Calculations on an O atom (bonded to 4 In; 2.95 Å from the defect) at interstitial H (charge -1; as H on metal; nearest metals In at 1.9 Å, In at 1.9 Å, In at 2.8 Å, Ga at 3.0 Å and Ga at 3.1 Å) in amorphous indium gallium zinc oxide with an atomic ratio of In:Ga:Zn = 2:3:1 with r2SCAN (remark: not checked against measurements; a learned potential made the glass; usually not the lowest form at this charge; includes a lasting rearrangement of the glass; without the cell's charged background, about 0.2 eV higher per unit of positive charge; with the core hole its sign may differ) yield an initial-state O 1s binding-energy shift (relative to its element's mean in the defect-free film) of -0.17 eV and an initial-state O 1s binding-energy shift (relative to the same atom without the defect) of 0.28 eV.